Computed values

formula  case  functional  remark  harmonic wavenumber [cm-1]  harmonic wavenumber with D in place of H [cm-1]
SiO$_{2}$(101) (α-cristobalite, 4.9 single silanols/nm²)  band of the bend of OH bonded to Si (the higher in wavenumber of 2 such; one mode per cell) at the reacting site after the step O-H* + HfCp2Cl2 → O-Hf(C5H5)2Cl* + HCl, 1.6 nm² surface cell  r2SCAN+rVV10  such values missed their lab check in r2SCAN+rVV10; the product may have lower forms  1023  783